Computed values

According to r2SCAN, an In atom (bonded to 5 O; 2.55 Å from the defect) at interstitial H (charge +1; as a hydroxyl; nearest metals Ga at 2.3 Å, Zn at 2.5 Å, Zn at 2.5 Å, In at 2.6 Å and Zn at 2.7 Å) in a-InGaZnO4 (remark: such values missed their lab check, which had only other elements; a learned potential made the glass) has a quadrupole coupling constant C_Q of ¹¹⁵In of 186 MHz and a η_Q of 0.63.

According to ωB97X-D3(BJ), gaseous ZrCl2(NMe2)2⁺ (doublet, cation of: dichlorobis(dimethylamido)zirconium) has a Zr Hirshfeld charge of 0.74 e, a Hirshfeld charge on each Cl atom of -0.14 e, an algebraically smallest sum of Hirshfeld atomic charges over one N(CH₃)₂ ligand of 0.12 e, a max. Hirshfeld charge per NMe₂ ligand of 0.42 e, a Hirshfeld spin population on the Zr atom of -0.04 and a per-atom Cl Hirshfeld spin population of 0.00.

According to optB88-vdW//rev-vdW-DF2, the surface reaction SiIN(CH3)2(a) → SiN(CH3)2(a) + I(a) on the Si termination of hexagonal MoSi2(10-11) (remark: not checked against measurements; the surface itself rearranges) has a reaction energy with each species adsorbed separately of -0.42 eV.

According to rev-vdW-DF2, an adlayer of hfac on Ir(111) (1.61 nm² cell, hfac: hexafluoroacetylacetonate) (remark: a forced packing, past saturation) has a work function at a coverage of 3.7 per nm² of 6.18 eV and a Δq_Bader per adsorbate (mean, negative for electron gain) at 3.7 nm⁻² of -0.62 e.

According to RPBE//r2SCAN+rVV10, the etch step (*Ge)(*GeH)2GeH + H2O(g) → (*Ge)(*GeH)2Ge(OH) + H2(g) (H2O replacing H) on Ge(110) with a single hydrogen atom chemisorbed on each first-layer germanium atom (simulation box with 1.36 nm² in-plane area) (remark: not checked against measurements) has a pre-reaction adsorption energy (negative = favorable) of 0.05 eV, a net energy change from isolated reactants to isolated products of 0.11 eV, an energy of the adsorbed products relative to the separated reactants of 0.12 eV and an energy required to desorb the volatile reaction product of -0.01 eV.

According to DD-PBE0 on HSE06 geometries, an aluminum monovacancy (V_Al) in sapphire (Al2O3) (charge +1, spin 1, about C1 symmetry, nucleus: O with 4 Al at 1.86 to 2.07 Å, 2.28 Å from the atom with the most spin) (remark: the state is in doubt) has a ¹⁷O isotropic hyperfine coupling constant of -19.4 MHz, a ¹⁷O dipolar hyperfine coupling T (A∥ = a_iso + 2T) of -11.9 MHz, a nuclear quadrupole coupling constant of ¹⁷O of 3.37 MHz and a Voronoi atomic spin population ρ of 0.135 electrons.

At the r2SCAN level, interstitial N in beta-Ga2O3 (space group C2/m) (net spin 2 μB at charge +1 and 1 μB at charge 0, in a metastable form at charge +1) (remark: the host also self-traps holes; from an extrapolated curve; such barriers missed their lab check, and real ones can be far lower) shows a classical activation energy for hole capture at charge 0, from the CC diagram of 0.01 eV.

At the r2SCAN level, oxygen vacancy with incorporated fluorine near the interface between amorphous Al2O3 and the amorphous InGaZn4O7 beneath it (5.2 angstroms inside the Al2O3 (amorphous) from interface 1) (remark: one site in one model; a nearby site is lower; a lower state of another sort isn't counted; includes a wider rearrangement of the stack; a lower structure may be missing; not checked against measurements) shows a binding energy of F relative to a free F atom (positive if bound), Fermi level at the VBM of amorphous InGaZn4O7 of 3.72 eV, an E_bind of F (isolated-atom reference, positive = stable against loss of the atom), E_F at mid-gap of amorphous InGaZn4O7 of 4.38 eV and a fluorine binding energy (positive when bound, relative to the free atom) for E_F at the bottom of the conduction band of amorphous InGaZn4O7 of 5.04 eV.

At the transition-state theory on rev-vdW-DF2//r2SCAN+rVV10 (no better than guessing on published processes) level, the initial uptake of MoO2Br2 after the inhibitor aniline (100 Pa; a full layer wherever it stays) on bare (100) face of TiN vs. amorphous Al2O3 with 7.2 OH per nm² (P_prec = 10 Pa) (remark: this method missed its lab check on sticking probabilities; first steps on ideal surfaces, not a film's selectivity; one patch of a glass that a learned potential made; the slab has a lower form; this approach missed its lab check on selectivity; uptake on TiN(100) is rough) shows a lg of the uptake rate on TiN(100) relative to that on Al2O3, at 250 °C of -12.7.

At the scalar-relativistic CCSD(T) level, a neutral Fe atom interacting with a neutral Sb atom in vacuum (lowest-lying state found, central collision (b = 0), energy in the centre-of-mass frame) (remark: not checked against measurements) shows a minimum internuclear distance at a collision energy of 1 eV of 1.968 angstrom, a minimum internuclear distance at a collision energy of 3 eV of 1.839 angstrom, a minimum internuclear distance at a collision energy of 10 eV of 1.626 angstrom and a minimum internuclear distance at a collision energy of 300 eV of 0.860 angstrom.

According to optB88-vdW//rev-vdW-DF2, the reaction Mo((CH3)3CN)2(N(CH3)2)2* → Mo((CH3)3CN)(N(CH3)2)2* + (CH3)3CN* on Mo(110) precovered with 4.6 NH per nm² (slab area 1.75 × 10⁻¹⁴ cm² per cell) (remark: the same calculation in rev-vdW-DF2 missed its lab check on clean surfaces' barriers) has an E_a from the adsorbed reactant of 0.59 eV, a TS energy vs. gas-phase reactant of -2.99 eV and a coverage-induced shift of the transition-state energy from its clean-surface value, both relative to the gas phase of 1.25 eV.

According to rev-vdW-DF2//r2SCAN+rVV10, Si(OEt)4 adsorbed on bare monoclinic HfO2(-111) (coverage 0.76 per nm², intact) (remark: not checked against measurements) has a ΔE_ads (negative means binding) of -2.81 eV.

According to PBEsol (partly with r2SCAN force constants) + T-matrix and Boltzmann transport, a substitutional indium impurity (In_Si) in diamond cubic Si (space group #227) (q = -1, no scattering by free electrons or holes) (remark: the same calculation in r2SCAN missed its lab check on dopants that give free carriers) has a defect concentration at which κ_latt(300 K) is 10% below its defect-free value of 3.1e+18 cm^-3 and a defect concentration at which κ_latt(300 K) is 50% below its defect-free value of 8.3e+19 cm^-3.

At the PBE0-D3(BJ) level, the gas-phase reaction TaMe5 + NH3 → TaMe4(NH2) + CH4 (remark: not checked against measurements; the barrier from the reactants' complex may be much higher) shows a Δ‡H (one step, 298 K, from separated reactants) of 29.5 kJ mol⁻¹ and an entropy of the transition state relative to the separated reactants at 298 K and 1 bar, single step of -162 J/(mol K).

At the LAK on r2SCAN geometries level, a Zn atom (bonded to 4 O; 2.52 Å from the defect) at interstitial H (charge -1; as a hydroxyl; nearest metals Zn at 2.5 Å, In at 2.6 Å, In at 2.7 Å, Zn at 2.8 Å and In at 2.8 Å) in amorphous indium zinc oxide with an atomic In:Zn ratio of 1:1 (remark: such values missed their lab check; a learned potential made the glass; it may ionize in a larger cell; metals trap two of the electrons, and in HSE06 such forms are almost never as stable as charge +1; includes a lasting rearrangement of the glass) shows a C_Q (e²qQ/h) of ⁶⁷Zn of -22.5 MHz.

According to PBEsol, vacancy-mediated indium diffusion on the titanium sublattice in rock-salt TiN (path: the lowest for long-range travel) (remark: not checked against measurements) has a migration energy of 3.96 eV.

According to scalar-relativistic r2SCAN, an isolated pair of neutral Li and Ni atoms (lowest electronic state found) has a relative energy E_rel of the second-lowest vs. the lowest electronic configuration found at 0.3 Å of 0.86 eV, a relative energy E_rel of the second-lowest vs. the lowest electronic configuration found at 0.35 Å of 0.97 eV, a relative energy E_rel of the second-lowest vs. the lowest electronic configuration found at 1.2 Å of 0.96 eV, a relative energy E_rel of the second-lowest vs. the lowest electronic configuration found at 1.3 Å of 0.30 eV, a relative energy E_rel of the second-lowest vs. the lowest electronic configuration found at 1.4 Å of 0.21 eV and a relative energy E_rel of the second-lowest vs. the lowest electronic configuration found at 1.5 Å of 0.49 eV.

At the r2SCAN+rVV10 level, a free-standing rutile (P42/mnm) TiO2(101) slab with 6 cation layers (2×1 slab model with a 50 Å² cross section, 5 H2O added to each of its two faces) (remark: not checked against measurements; some molecules are loosely bound and turn easily; sensitive to the arrangement of H) shows a mean cation q_Bader (cation layer 1 from the higher-E_vac face) of 2.35 e, a mean cation q_Bader (cation layer 2 from the higher-E_vac face) of 2.37 e, a mean cation q_Bader (cation layer 3 from the higher-E_vac face) of 2.36 e, a mean cation q_Bader (cation layer 4 from the higher-E_vac face) of 2.37 e, a mean cation q_Bader (cation layer 5 from the higher-E_vac face) of 2.36 e and a mean cation q_Bader (cation layer 6 from the higher-E_vac face) of 2.34 e.

At the r2SCAN level, glide on (10-11) with slip vector 1/3[-12-10] in Hf (space group #194) shows a length of the slip vector, b of 3.198 angstrom.

According to rev-vdW-DF2//r2SCAN+rVV10, the reaction HfCp(NMe2)3 → Hf(C5H5)(NMe2)2* + NMe2* (HfCp(NMe2)3 = (cyclopentadienyl)tris(dimethylamido)hafnium) at a full inhibitor layer of 1,2,4-triazole (bound by triazole → C2H2N3* + ½ H2; 5.4 per nm²) on bare Cu(111) (1.48 nm² cell) (remark: not checked against measurements; the inhibitors move aside, over an unknown barrier) has an adsorbed-product state energy with respect to the isolated reactants of -0.61 eV.

According to HSE06 on r2SCAN+rVV10 geometries, a free-standing (100) film of 6 cation layers cut from monoclinic (P21/c) Hf0.5Zr0.5O2 (Hf and Zr in alternate planes, with 4 H2O taken up on each face per 27 Å² cell) (remark: not checked against measurements) has a relative energy ΔE taking the bulk m-phase (P21/c) and isolated H2O at 0 K as zero of -176.0 meV per cation.

At the rev-vdW-DF2 level, the dissociation of adsorbed CHCHC into adsorbed CCHC and H on CH3C-precovered Rh(111) (4.0 CH3C per nm²) (slab area 1.01 × 10⁻¹⁴ cm² per cell) (remark: not checked against measurements) shows a reaction energy with each species adsorbed separately of 0.07 eV.

At the HSE06//r2SCAN+rVV10 level, the reaction H(surface) + 1/2 F2(g) → F(surface) + 1/2 H2(g) on Si0.5Ge0.5(100)-(2×1) with one H per dimer atom, after substituting F for 3.3 H per nm² (periodic surface cell, 1.23 nm² in area) (remark: r2SCAN+rVV10 missed its lab check on metals; one random arrangement of the alloy) shows an average reaction energy from zero to this coverage of -3.75 eV.

According to r2SCAN, the fluorine-chlorine pair (F_O–Cl_O) in baddeleyite (ZrO2) (q = +2, 3-fold coordinated O site, host O–Zr bond lengths 2.05–2.16 Å) (remark: such values missed their lab check) has an initial-state shift in O 1s core-electron binding energy (ΔCEBE) from its perfect-crystal value, for a single atom 3.9 Å from the defect center of 0.30 eV, an initial-state shift in O 1s core-electron binding energy (ΔCEBE) from its perfect-crystal value, for a single atom 4.0 Å from the defect center of 0.63 eV, an initial-state shift in O 1s core-electron binding energy (ΔCEBE) from its perfect-crystal value, for a single atom 4.2 Å from the defect center of 0.35 eV and an initial-state shift in O 1s core-electron binding energy (ΔCEBE) from its perfect-crystal value, for a single atom 5.3 Å from the defect center of 0.52 eV.

According to DD-r2SCAN, interstitial Ag in β-Si3N4 (space group P63/m) (net spin 0 μB at charge +1 and 1 μB at charge 0) (remark: such values missed their lab check) has an emission FWHM at 0 K for electron capture in charge state +1 of 0.59 eV and an emission FWHM at 0 K for hole capture in charge state 0 of 0.62 eV.

According to ωB97M-V//ωB97X-D3(BJ), the gas-phase bond fission of TeO(OH)2 yielding Te(OH)2 + O (remark: not checked against measurements) has a ΔE_diss(0 K) of 4.03 eV.

According to ωB97M-V/C-PCM//B3LYP-D4, the reaction of the F⁻ anion with Ge(SiH3)(OH)2–SiH3 (model compound for SiGe) that cleaves the Ge–Si linkage in water (4 extra explicit H2O, [etchant] = 1 M, associative pathway) (remark: this method missed its lab check) has a Gibbs energy ΔG of the post-reactive complex relative to the reactants at infinite separation (25 °C) of -7.8 kJ mol⁻¹.

According to B2GP-PLYP-D3(BJ)//ωB97X-D3(BJ), the gas-phase dissociative ionization e⁻ + Mg(OH) → Mg⁺ + OH + 2 e⁻ (remark: not checked against measurements) has a thermodynamic threshold energy at 0 K of 10.64 eV.

At the r2SCAN-D4//ωB97X-D3(BJ) level, the gas-phase dissociative electron attachment e⁻ + InH2(SiMe3) → InH2⁻ + SiMe3 (remark: not checked against measurements) shows a thermodynamic threshold energy at 0 K of 1.14 eV.

According to CCSD(T)//PBE0-D3(BJ), the gas-phase reaction Hf(NMe2)4(PH3) → Hf(NMe2)4 + PH3 (remark: not checked against measurements) has a bond-breaking enthalpy at 298 K of 15.9 kJ mol⁻¹.

According to r2SCAN+rVV10, an α-cristobalite SiO2(101) surface carrying 4.9 fluorine atoms per nm² that has then adsorbed 4.9 HF per nm² (periodic surface cell, 1.63 nm² in area) (remark: a rebuilt layer, which a real surface needn't reach; from a provisional projection) has a bond-averaged F-Si ICOHP for added F atoms with Si coordination number 1 of -9.04 eV and a mean BO(F–Si) by ICOBI, added F bonded to 1 Si of 0.67.

At the PBE0-D4//rev-vdW-DF2 level, solid C14H36GeN8 (SMILES CN(C)C(=[N][Ge]([N]=C(N(C)C)N(C)C)([N](C)C)[N](C)C)N(C)C) (molecular solid, P21/c, 4 f.u. per primitive cell) (remark: the same calculation in rev-vdW-DF2 missed its lab check on differences between like compounds) shows a magnitude of the static lattice energy (vibrations neglected) of 111.0 kJ mol⁻¹, a ΔH_sub(298 K) estimated as ΔE_static − 2RT of 106.1 kJ mol⁻¹ and a ΔE_disp (D4 part of the static sublimation energy) of 125.0 kJ mol⁻¹.